First-principles data

Calculations on brittle cleavage parallel to the (0001) crystallographic plane of TaSi₂ (space group P6₂22) (C40 structure) with r²SCAN (remark: this method missed its lab check; leaves out plastic flow and lattice trapping) yield a critical mode-I stress intensity factor from the Griffith criterion of 1.45 MPa m^0.5.